Fe₄IrCuGe₂ (space group P-4m2, no. 115) by MACE-MPA-0 (machine-learned potential) → c44 71.40 GPa, Poisson's ratio νH in the Hill approximation 0.370, longitudinal sound speed in the polycrystalline material 4.576 km/s, transverse acoustic velocity vT in polycrystalline form 2.079 km/s, Debye temperature derived from elastic moduli 299.0 K
ZnPd2In (space group Fm-3m) by DFT (r2SCAN) → c44 57.05 GPa, Poisson's ratio νH in the Hill approximation 0.422
PtTl₂F₆ (space group P-3m1, no. 164) by PET-MAD-S 1.6 (machine-learned potential) → c44 11.37 GPa, Poisson's ratio νH in the Hill approximation 0.310, longitudinal sound speed in the polycrystalline material 2.478 km/s, transverse acoustic velocity vT in polycrystalline form 1.300 km/s, Debye temperature derived from elastic moduli 170.2 K
Ti₅Mo₄Cu (space group P4/mmm, no. 123) by EAM (force field) → c44 92.02 GPa, Poisson's ratio νH in the Hill approximation 0.296